Crystal & Symmetry & Theory & Cohesive energy with spin-orbit coupling [eV/atom] \\
\hline
Hf$_{3}$Ca$_{2}$S$_{8}$ & C2/m & r2SCAN meta-GGA & 5.50 \\